Simulation summary

An O atom (bonded to 4 In; 2.86 Å from the defect) at an O vacancy holding two H (charge +2; as one H on metal and a hydroxyl; the missing O was bonded to 2 In and 2 Zn; nearest metals Zn at 1.9 Å, In at 2.2 Å, In at 2.2 Å, Zn at 2.6 Å and Zn at 3.5 Å) in amorphous In-Ga-Zn oxide (In:Ga:Zn = 2:1:1) was studied in r2SCAN (remark: not checked against measurements; a learned potential made the glass; without the cell's charged background, about 0.2 eV higher per unit of positive charge; with the core hole its sign may differ), where its initial-state O 1s core-level binding energy shift relative to the O average in the defect-free film equals 0.20 eV and its change in the atom's initial-state O 1s binding energy on introducing the defect equals 0.21 eV.
Within PBEsol, SiC in P6_3mc (4H phase, sheared along [-12-10] on (10-10), remaining stresses zero) (remark: the same calculation in r2SCAN missed its lab check) is found to have a theoretical shear strength at the first true-stress peak of 32.8 GPa.
Within r2SCAN, an O atom (bonded to 2 In and 1 Ga; 3.55 Å from the defect) at interstitial H (charge +1; as a hydroxyl; nearest metals Zn at 2.4 Å, In at 2.6 Å, In at 2.7 Å, In at 2.8 Å and In at 2.8 Å) in amorphous InGaZnO4 (cooled at 3 K/ps) (remark: such values missed their lab check; a learned potential made the glass) is found to have a ¹⁷O quadrupolar coupling constant C_Q of 5.87 MHz and an asymmetry ηQ of the quadrupole coupling tensor of 0.28.
Within r²SCAN on r²SCAN+rVV10 geometries, a surface Si atom (bonded to F and 2 Si, and to F of the adsorbate; 1.4 Å below the adsorbate-free surface's top heavy atom; one of 2 alike) beside reacted F2 (split into 2 × F (on Si)) on F-covered Si(100)-p(2×1) with all dimers doubly occupied (one F per dimer Si) (0.85 nm⁻² coverage) (remark: other products may be lower) is found to have a net Bader charge of the silicon atom in the ground state of 1.61 e and a Bader charge on core-ionised Si, counting the hole's positive charge of 0.92 e.
Within RPBE on rescaled r²SCAN geometries (VASP), Ir_Ru at the (111) intrinsic stacking fault in Ru in Fm-3m (remark: not checked against measurements) is found to have an E_seg at the site nearest the fault plane, negative for binding of 0.167 eV and an E_seg at the most stable site near the fault, negative for binding of -0.002 eV.
Within ωB97M-V/SMD//B3LYP-D4, Si–O bond scission by HF in water for the SiH(OSiH3)2–OSiH3 cluster model of hydrogen silsesquioxane (HSQ) (plus 3 explicit H2O, etchant conc. 1 M, proceeding associatively) (remark: this method missed its lab check) is found to have a product complex (PC) electronic energy relative to infinitely separated reactants of -35.7 kJ mol⁻¹.
Within PBEsol ΔSCF on r²SCAN+rVV10 geometries, an N atom (in NH3, which has no bond to the surface; bonded to 3 H; accepting an H bond from O) of reacted NH2 (turned into NH3 (with H from the slab, with no bond to the surface)) on (111) surface of TiN with a full oxygen overlayer where the next nitrogen layer would lie and hydrogen on every third oxygen atom (1.08 nm⁻² coverage) (remark: its lab check passed, but had no case like this; an idealized termination; other products may be lower; a charge-transfer final state, so the main line may lie higher) is found to have a N 1s core-level binding energy (CLBE, Fermi-level reference, aligned to one measured peak) of 400.65 eV and a binding energy offset of the nitrogen 1s photoemission peak from the substrate's own peak of 3.21 eV.
Y on Si's site in zinc-blende GeSi in F-43m was studied in r2SCAN, where its r_min(Y–Ge), charge state q = +1 equals 2.69 Å, its displacement of Y from the lattice site in charge state +1 equals 1.06 Å, its r_min(Y–Ge), charge state q = 0 equals 2.70 Å, its displacement of Y from the lattice site in charge state 0 equals 1.03 Å, its r_min(Y–Ge), charge state q = -1 equals 2.73 Å and its displacement of Y from the lattice site in charge state -1 equals 1.06 Å.
a wurtzite GaN(0001) film sandwiched between Si-terminated NiSi2(111) electrodes under short-circuit conditions (8 cation planes thick, fluorite-type NiSi2 strained to fit the film, abrupt single-domain model, at the interface that the polarization points away from) was studied in r²SCAN+rVV10 (remark: not checked against measurements), where its N(film)–Si(electrode) contacts per unit interface area equals 8.6 per nm², its closest N(film)···Si(electrode) contact equals 1.83 Å, its ⟨d⟩ of N(film)–Si(electrode) contacts equals 1.83 Å, its N(film)–Ni(electrode) contacts per unit interface area equals 2.9 per nm², its closest N(film)···Ni(electrode) contact equals 2.08 Å and its ⟨d⟩ of N(film)–Ni(electrode) contacts equals 2.08 Å.
Within RPBE//rev-vdW-DF2, the reaction MoH2Cp2* + O* → MoH2(cyclo[CCHCHCHCH])(Cp)* + OH* on Mo(321) (remark: this method puts whole depositions too far uphill) is found to have a ΔEr (each adsorbed species calculated separately) of -0.22 eV.
Rh3Se8 in R-3 (crystal structure from r2SCAN) was studied in r2SCAN, where its ballistic-limit conductance per cross-sectional area, current crossing the (0001) plane equals 0.0837 ×10¹⁵ S/m², its ballistic-limit conductance per cross-sectional area, current crossing the (10-10) plane equals 0.249 ×10¹⁵ S/m², its ballistic-limit conductance per cross-sectional area, current crossing the (11-20) plane equals 0.246 ×10¹⁵ S/m² and its ballistic-limit conductance per cross-sectional area, current crossing the (10-11) plane equals 0.209 ×10¹⁵ S/m².
The reaction AlMe3 → AlMe2* + Me* (dissociative adsorption) on bare monoclinic HfO2(-111) (simulation cell of area 1.31 nm²) was studied in r²SCAN+rVV10, where its change in the cell's outward dipole (with the products adsorbed, from the surface before the step) equals -0.14 e Å.
A Zn atom (bonded to 4 O; 3.23 Å from the defect) at interstitial H (charge -1; as H on metal; nearest metals Zn at 1.6 Å, In at 2.0 Å, Zn at 3.0 Å, Ga at 3.1 Å and Zn at 3.2 Å) in amorphous InGaZnO_x (In/Ga/Zn molar ratio 5/1/6) was studied in HSE06 on r²SCAN geometries (remark: such values missed their lab check; a learned potential made the glass; usually not the lowest form at this charge), where its ⁶⁷Zn NMR quadrupolar coupling parameter C_Q equals -23.6 MHz.
*SiICH3 → *CH3 + *SiI on the Si-terminated (111) facet of C54-TiSi2 was studied in harmonic transition-state theory on optB88-vdW//rev-vdW-DF2 (remark: the same calculation in rev-vdW-DF2 missed its lab check on barriers), where its decadic logarithm of the forward rate coefficient in s⁻¹ at 200 °C equals -0.6, its decadic logarithm of the forward rate coefficient in s⁻¹ at 300 °C equals 1.8, its decadic logarithm of the forward rate coefficient in s⁻¹ at 400 °C equals 3.6 and its log10 of the reverse rate constant in s⁻¹ at 300 °C, per site at unit coverages equals 6.2.
A Zn atom (bonded to 5 O; 3.52 Å from the defect) at an O vacancy (charge +2; the missing O was bonded to 3 In and 2 Zn; nearest metals In at 2.5 Å, In at 2.5 Å, Zn at 2.5 Å, In at 2.6 Å and Zn at 2.7 Å) in amorphous In-Zn mixed oxide with a molar In-to-Zn ratio of 1:5 was studied in HSE06 on r²SCAN geometries (remark: such values missed their lab check; a learned potential made the glass; the sign means little, as η is near 1), where its ⁶⁷Zn NMR quadrupolar coupling parameter C_Q equals -9.9 MHz.
Within transition-state theory on rev-vdW-DF2//r²SCAN+rVV10, the reaction PhPO3H2 → C6H6O3P* + H* (by C-H scission; PhPO3H2 = phenylphosphonic acid) on Cu (111), bare (10 Pa gas pressure, 0.88 nm² cell) (remark: this method missed its lab check on sticking probabilities; with estimated vibrations) is found to have a log10 of the rate constant from the adsorbed state in s⁻¹ at 250 °C of -2.7.
the CCHCH2CHCCH2CH2CO* + O* → CCHCH2CHCCHCH2CO* + OH* step on the (111) surface of Ir was studied in harmonic transition-state theory on RPBE//rev-vdW-DF2, where its log10 of the forward rate constant in site⁻¹ s⁻¹ at 200 °C and unit coverages equals -0.5, its log10 of the forward rate constant in site⁻¹ s⁻¹ at 300 °C and unit coverages equals 1.9, its log10 of the forward rate constant in site⁻¹ s⁻¹ at 400 °C and unit coverages equals 3.6 and its log10 of the reverse rate constant in s⁻¹ at 300 °C, per site at unit coverages equals 3.5.
the asymmetric 61.9° grain boundary (1 -5 5)/(-7 -1 1) (Σ17) in L12 Zr3Al was studied in PBEsol (remark: not checked against measurements; may depend on the cell's size), where its GB energy equals 0.73 J/m².
the aqueous conversion of [BaF(OH)(H2O)7] (distorted tricapped trigonal prismatic, singlet) to [BaF(OH)(H2O)5] (capped trigonal prismatic, singlet) (stoichiometry completed with H₂O(l)) was studied in PBE0-D3(BJ)/SMD//B3LYP-D4 with no outer waters (remark: not checked against measurements), where its Gibbs energy change under standard-state conditions at 25 °C equals -9.8 kJ mol⁻¹.
Within LAK on r²SCAN geometries, an O atom (bonded to 3 In and 1 Zn at 1.99 to 2.23 Å) in amorphous InGaZnO_x (In/Ga/Zn molar ratio 1/1/4) (defect-free, melt-quenched sample 1) (remark: such values missed their lab check; a learned potential made the glass) is found to have a ¹⁷O quadrupolar coupling constant C_Q of -2.05 MHz.
a wurtzite GaN(0001) film sandwiched between N-terminated TiN(111) electrodes under short-circuit conditions (8 cation layers thick, rock-salt TiN strained to match the film, abrupt interfaces, single domain) was studied in r²SCAN+rVV10 (remark: not checked against measurements), where its mean out-of-plane polar cation–anion displacement δz in the bulk crystal equals 0.64 Å.
a free pair of neutral silver and thallium atoms (lowest electronic state found, unrestricted calculation) was studied in scalar-relativistic PBE0 (remark: unlike r2SCAN's), where its net unpaired electron count at an internuclear distance of 1.6 Å equals 0.00.
Within r2SCAN, an O vacancy in a stack of monoclinic HfO2(001) sandwiched between Ti3AlC(001) electrodes (in m-HfO2, 6.9 Å from the outermost atomic plane of the electrode at interface 1, coordinated by 4 Hf, 7.5×10¹³ cm⁻²) (remark: one site in one model) is found to have a charge state at the electrode Fermi level of 0.00 e, a Bader electrons gained by the electrode from the defect of 0.01 and a d_min(Hf–Hf) across the vacancy of 3.39 Å.
Within r2SCAN, P at the Ir/SiO2 coincidence phase boundary, (111) plane of Ir against the O-terminated (0001) plane of α-quartz SiO2 (0.83 nm² of interface per solute atom, surface cell ratio 13:4, relative rotation 13.9°, residual SiO2 strain -0.4% / -0.4%) (remark: not checked against measurements; an idealized interface, with no sites tried inside the SiO2; the partner has distorted) is found to have a segregation energy at the most stable site, relative to a substitutional site in bulk Ir (negative = favorable segregation) of -3.92 eV.
Within harmonic transition-state theory on RPBE//rev-vdW-DF2, the reaction Al(CH3CH(CH2)CH3)2(Cp)* → Al(CH3CH(CH2)CH3)(Cp)* + CH3CH(CH2)CH3* on Al/Ir-terminated IrAl(110) is found to have a decadic logarithm of the forward rate coefficient in s⁻¹ at 200 °C of 9.9, a decadic logarithm of the forward rate coefficient in s⁻¹ at 300 °C of 10.4, a decadic logarithm of the forward rate coefficient in s⁻¹ at 400 °C of 10.8, a log10 of the reverse rate constant in s⁻¹ at 300 °C, per site at unit coverages of 3.7 and a log10 of the reaction probability per incident gas molecule at 300 °C of -4.5.
breakdown of SiI2CH2CHCH2 already adsorbed on Co/Si-terminated CoSi(100) into CH2CHCH2* and SiI2* was studied in harmonic transition-state theory on rev-vdW-DF2 (remark: this method missed its lab check on barriers; close to its periodic image, so may depend on the cell's size), where its log10 of the reverse rate constant in s⁻¹ at 300 °C, per site at unit coverages equals 3.1.
Within LAK on r²SCAN geometries, an O atom (neighbours Ga at 1.86 Å (which has 5 O), Ga at 1.96 Å (5 O), Zn at 2.00 Å (5 O); 2.21 Å from the defect) at an O vacancy holding one H (charge 0; as H on metal; the missing O was bonded to 2 Ga; nearest metals Ga at 1.8 Å, Ga at 2.5 Å, Zn at 2.7 Å, Ga at 2.8 Å and Zn at 3.0 Å) in amorphous InGaZnO_x (In/Ga/Zn molar ratio 1/4/1) (remark: a learned potential made the glass; this form is never the stable one in HSE06) is found to have a s contribution to the local spin moment in the PAW sphere of 0.009 electrons and an α minus β p-electron population in the atom's PAW sphere of 0.124 electrons.
heavily doped InP (F-43m) with 1.56% substitution of In by Cd ([Cd] = 3.1×10²⁰ cm⁻³) (neutral dopants in a periodic supercell, lattice constants fixed at the undoped r2SCAN+rVV10 values, without SOC) was studied in TASK on r²SCAN geometries (remark: not checked against measurements), where its ΔE_VBM (doped minus undoped, host cores aligned) equals 0.058 eV, its fraction of spectral weight preserved at the valence band edge equals 95 %, its Cd contribution to the valence band maximum equals 1.8 %, its shift of the conduction band minimum on doping, referenced to the host atomic cores equals 0.030 eV, its spectral weight PKm(k) of the conduction band edge state equals 99 % and its projection of the CBM state onto Cd equals 0.3 %.
Within harmonic transition-state theory on rev-vdW-DF2, the reaction SiCH2CHCH2* → CH2CHCH2* + Si* on Ni/Si-terminated NiSi(111) (remark: this method missed its lab check on barriers; a pose that displaces a surface atom is lower) is found to have a decadic logarithm of the forward rate coefficient in s⁻¹ at 200 °C of 11.6, a decadic logarithm of the forward rate coefficient in s⁻¹ at 300 °C of 12.0 and a decadic logarithm of the forward rate coefficient in s⁻¹ at 400 °C of 12.3.
Within r²SCAN ΔSCF on r²SCAN+rVV10 geometries, an N atom (bonded to 2 Si and Ge; one of 2 alike) of gaseous bis(bis(trimethylsilyl)amido)germanium (Ge(hmds)2) (isolated molecule) is found to have a N 1s XPS binding energy on the vacuum scale with single-line experimental calibration of 402.20 eV, a N 1s BE shift from N with 3 bonded H neighbors in NH3 vapor of -3.32 eV, a N 1s CLS in the initial-state approximation, relative to N bonded to 3 H in an isolated NH3 molecule of -0.51 eV and a N 1s core-level shift minus its initial-state part, relative to N bonded to 3 H in gas-phase NH3 of -2.81 eV.
An O atom (bonded to 1 Ga and 3 Zn; 3.98 Å from the defect) at interstitial H (charge -1; as a hydroxyl; nearest metals Ga at 2.4 Å, Ga at 2.5 Å, Zn at 2.5 Å, Ga at 2.7 Å and Ga at 2.9 Å) in amorphous Ga-Zn mixed oxide with a molar Ga-to-Zn ratio of 1:1 was studied in HSE06 on r²SCAN geometries (remark: such values missed their lab check; a learned potential made the glass; metals trap two of the electrons, and in HSE06 such forms are almost never as stable as charge +1; includes a lasting rearrangement of the glass), where its ¹⁷O quadrupolar coupling constant C_Q equals 2.24 MHz.
Within RPA+rSE@PBEsol//r²SCAN+rVV10, NH3 on the bare (101) surface of anatase TiO2 (associative (non-dissociative) adsorption at 0.86 nm⁻²) (remark: this method missed its lab check) is found to have an E_ads (negative for stable adsorption) of -1.40 eV.